Calculated properties

triclinic In₂GaAs₂Sb [P1] by r2SCAN-L → V/N 28.8 Å3/atom
tetragonal Sr₂ScSbO₆ [I4/m] by DFT-PBEsol → formation energy from the elements -2.78 eV per atom